Calculated properties

formula  symmetry  system  functional  remark  result  expt.
SnGeSi8C10  Pm, #6  -  PET-MAD-S 1.6+D3(BJ) (machine-learned potential)  -  Voigt–Reuss–Hill shear modulus 161.3 GPa; polycrystalline Young's modulus (Hill) 382.1 GPa; maximum phonon frequency at Γ (simulation cell) 926.8 1/cm; excess enthalpy over a mechanical mixture of R3m SnSi4C5 and R3m GeSi4C5 1.846 meV per atom  -
wurtzite ZnS(10-10) slab  -  slab thickness = 9.8 Å  HSE06@PBE  -  CBM depth below vacuum 3.27 eV  ZnS (phase not stated): electron affinity = 4 eV
B2 MnPd  Pm-3m  (110) surface, 4.3 Å film  PBEsol  not the ground state; doubtful: differences from other cells or methods may come from unequal k-meshes, smearings or other settings  largest on-site spin moment 4.010 μB  -
Ga3AlN3P  Cm, #8  -  HSE06  -  calculated VBM–CBM gap 0.98 eV  -
Si3GeO8  R-3, #148  Al replacing Si (Al(Si)), 1/6 substitution  AM05  -  calculated largest eigenvalue gap in the neighborhood of the Fermi level 2.974 eV; calculated HOMO-LUMO energy gap ΔEHL 0.000 eV  -
pyrite-type RuTe2(001) slab  -  slab thickness = 9.6 Å  PBEsol  -  ionization potential (IP) 4.84 eV  -
ZnHgTe2(11-20) slab  R3m, #160  slab thickness = 9.0 Å  PBE  -  ionization potential (IP) 5.13 eV  -
Ga4As3P  P-43m, #215  -  PBE  -  V/N 23.0 Å³/atom  -